First-principles data

With PBEsol, we obtain for lithium iridium rhenium oxide (Li<sub>2</sub>IrReO<sub>6</sub>) (space group #146) (-1% biaxial strain in the (0001) plane) an energy relative to the unstrained cell of 1.423 meV/atom and a mean in-plane stress, positive in tension of -2.025 GPa.

With PET-OMAD-S (machine-learned potential), we obtain for ordered AlAs<sub>0.75</sub>Sb<sub>0.25</sub> (space group #160) (+2% biaxial strain in the (0001) plane) an energy relative to the unstrained cell of 7.692 meV/atom and a mean in-plane stress, positive in tension of 2.443 GPa.

Calculations on zinc-blende InP (space group #216) (+2% biaxial strain in the (001) plane) with GFN1-xTB (tight binding) yield an energy relative to the unstrained cell of 4.997 meV/atom and a mean in-plane stress, positive in tension of 1.500 GPa.

With PET-MAD-S 1.6 (machine-learned potential), we obtain for zinc-blende ZnS (space group F-43m) (+1% uniaxial strain along [111]) an energy relative to the unstrained cell of 0.693 meV/atom and a uniaxial stress, positive in tension of 1.155 GPa.